CsFe2P2 in No. 139; r2SCAN+rVV10; formation energy -0.49 eV atom⁻¹
CsPbBiS3 in No. 156; r2SCAN+rVV10 (remark: without LO-TO splitting); highest-frequency Γ mode without LO–TO splitting 259 cm^-1
PbF2 in Pmn21; r²SCAN; density ρ 8.53 g/cm³; cohesive energy 4.06 eV atom⁻¹; vs expt.: PbF2 (phase not stated): density = 8.24 g/cm³ (293 K, one of two values), cohesive energy = 3.51 eV per atom (heats of formation)
NaBaAs in No. 189; an independent-particle absorption spectrum (r2SCAN, shifted to HSE06's gap); photon energy at which the absorption coefficient reaches 1 μm⁻¹ 1.61 eV; ε∞ (IPA) 7.82; Δn(ω→0) in the IPA 0.000; long-wavelength refractive index (IPA) 2.80; polarization anisotropy of the absorption onset 0.26 eV; theoretical absorption onset relative to the band gap 0.25 eV
Li2PdPt in Pnma, pair: Pd Pt; PET-MAD, in a cluster expansion on structures that the potential relaxed and DFT didn't; proportion of antisites at 1000 K predicted by a cluster expansion of machine learning interatomic potential energies 50 %; cluster-expansion ordering energy based on a machine-learned interatomic potential 2 meV/atom
K2Hf(AsO4)2 in No. 147; HSE06; theoretical lowest direct bandgap 6.19 eV; theoretical band gap including spin-orbit coupling 6.12 eV
CaGaAl in No. 187; r²SCAN; mean atomic volume 22.8 Å³/atom
LuNiCdIn4 in No. 123; r²SCAN; ρ(300 K) 11.8 μΩ·cm
RbNbWO6 in Imma; HSE06; theoretical lowest direct bandgap 4.37 eV
NaMoO3F in P21/m; r2SCAN, at 0 K, by one route; Psp 0.0 μC cm⁻²
ScNiAl5 in No. 123; phonons alone in PBEsol, at 300 K; electron mean free path at room temperature 16.7 nm
W9Al2Si in No. 131; r²SCAN; R(58.4 nm) from TDDFT 35.4 %; R(30.4 nm) from TDDFT 0.33 %; attenuation length at a wavelength of 58.4 nm from time-dependent DFT 8.0 nm; attenuation length at a wavelength of 30.4 nm from time-dependent DFT 25.3 nm
yttrium platinum borocarbide (YPt2B2C) in No. 139; r²SCAN; density ρ 11.02 g/cm³; E_hull (compound itself excluded from the hull) 72 meV/atom; density of states at the Fermi level 0.37 per eV per atom
SrBi2O4 in No. 166; r2SCAN+rVV10; density ρ 7.08 g/cm³; E_hull (compound itself excluded from the hull) 72 meV/atom; cohesive energy 4.47 eV atom⁻¹; vs expt.: SrBi2O4 (C2/m): density = 7.392 g/cm³ (from XRD lattice parameters)
NbGeSb in No. 129; r²SCAN; lowest principal value of ρe-ph at room temperature from the r2SCAN functional 33.31 μΩ·cm; ratio of the largest to the smallest principal resistivity calculated with r2SCAN 1.64; phonon-limited resistivity at 77 K from the Ziman formula (r2SCAN) 5.14 μΩ·cm; r2SCAN phonon-limited TCR at room temperature 0.372 % per K; electron transport lifetime τtr at room temperature (Drude model, r2SCAN) 27.0 fs; unscreened plasma frequency ωp from the r²SCAN functional 2.18 eV
cuprous aluminum tetrabromide (CuAlBr4) in No. 112; rev-vdW-DF2; formation energy -0.85 eV atom⁻¹
AuC4N3 in No. 11; r2SCAN+D4 (remark: without LO-TO splitting); highest-frequency Γ mode without LO–TO splitting 2332 cm^-1
LiBaSb in No. 62; r2SCAN+rVV10; electron band mass 0.50 mₑ
sulvanite Cu3NbTe4 in P-43m; r²SCAN; ε∞ (r2SCAN) 9.43
ZnGa3TiN5 in C2221, temperature: 300; Boltzmann equation in PET-MAD, on a structure that the potential relaxed and DFT didn't; relative contribution of four-phonon processes to the scattering of heat-carrying modes at room temperature, from the Boltzmann transport equation with a machine-learned potential 4 %; Λ at κ_cum/κL = 0.5 (MLP-based phonon BTE, 300 K) 235.3 nm
Hg4SiS6 in No. 9; a calculation of effective masses (r2SCAN on HSE06's structure, without spin-orbit coupling); mean hole effective mass mh* 1.93 mₑ; electron density-of-states effective mass 0.14 mₑ; minimum directional electron effective mass 0.13 mₑ; heaviest principal electron mass 0.16 mₑ; vertical energy gap from the conduction band edge to the next band up 1.48 eV; DOS effective mass md* for holes 3.62 mₑ
barium squarate (BaC4O4) in No. 12; r2SCAN+rVV10; theoretical band gap 2.95 eV
rhombohedral K2Sn2O3; HSE06; theoretical band gap 1.73 eV
ZnGa6Al in No. 6; r2SCAN+rVV10; theoretical band gap 0.00 eV
KHoS2 in No. 194, temperature: 300, carriers: holes, doping: 19; strained cells' stresses (PBEsol); longitudinal (P-wave) modulus fed into AMSET 88 GPa
AgZnGaTe3 in No. 20, start: r²SCAN; GW (G0W0@r2SCAN); theoretical band gap 1.57 eV
LiBiSb2 in P4/mmm; PBEsol; magnetic moment per atom 0.00 Bohr magnetons per atom
AuCdSn in No. 216; PBEsol; ρph(300 K) along the most conductive axis 8.14 μΩ·cm; ρ_max/ρ_min over crystal directions 1.00; Ziman resistivity ρe-ph at T = 77 K 1.70 μΩ·cm; phonon-limited (1/ρ)(dρ/dT) at room temperature 0.34 % per K; τ_Drude(300 K) 13.3 fs; PBEsol plasma energy 6.73 eV
Tl2Pd5Se6 in P-3m1; PBEsol; bulk modulus (K) 67 GPa; rigidity modulus 18 GPa; Young modulus 50 GPa
Tl4CuI5 in No. 87; PBEsol; theoretical lowest direct bandgap 1.51 eV
Na2TiO3 in No. 15; HSE06; theoretical band gap 4.99 eV
HgCd2S3 in No. 156; r2SCAN+rVV10; density ρ 5.60 g/cm³; E_hull (compound itself excluded from the hull) 129 meV/atom; cohesive energy 2.58 eV atom⁻¹